r²SCAN+rVV10 predicts that 2H-gallium antimonide (remark: doubtful: it includes the strain energy of another functional's geometry) has an energy difference ΔE with respect to the zincblende phase of 13.53 meV/atom.

HSE12 gives B1 beryllium telluride (remark: doubtful: it includes the strain energy of another functional's geometry) an energy difference ΔE with respect to the zincblende phase of 604.2 meV/atom.

PET-OMAD-S (machine-learned potential) gives GaP [P-6m2] an energy difference ΔE with respect to the zincblende phase of 477.4 meV/atom.

Tersoff (force field) gives trigonal SiGe [P-3m1] an energy difference ΔE with respect to the zincblende phase of 2.52 meV/atom.

revPBE0 predicts that wurtzite mercury sulfide (remark: doubtful: it includes the strain energy of another functional's geometry) has an energy difference ΔE with respect to the zincblende phase of 1.27 meV/atom.

PET-MAD-S 1.6+D3(BJ) (machine-learned potential) predicts that wurtzite beryllium selenide has an energy difference ΔE with respect to the zincblende phase of 13.53 meV/atom.

LDA gives hexagonal gallium arsenide (GaAs) [P63/mmc] (remark: doubtful: it includes the strain energy of another functional's geometry) an energy difference ΔE with respect to the zincblende phase of 315.9 meV/atom.

RPA@r²SCAN predicts that BAs [Fm-3m] has an energy difference ΔE with respect to the zincblende phase of 1026 meV/atom.

LDA gives wurtzite MgSe [P63mc] an energy difference ΔE with respect to the zincblende phase of -5.29 meV/atom.

RPA@r²SCAN gives hexagonal boron phosphide (BP) [P63/mmc] an energy difference ΔE with respect to the zincblende phase of 1355 meV/atom.

HSE06 gives wurtzite AlAs [P63mc] (remark: doubtful: it includes the strain energy of another functional's geometry) an energy difference ΔE with respect to the zincblende phase of 5.58 meV/atom.

GFN1-xTB (tight binding) gives AlP [P-6m2] an energy difference ΔE with respect to the zincblende phase of 330.5 meV/atom.

HSE06 predicts that wurtzite aluminum antimonide (remark: doubtful: it includes the strain energy of another functional's geometry) has an energy difference ΔE with respect to the zincblende phase of 7.46 meV/atom.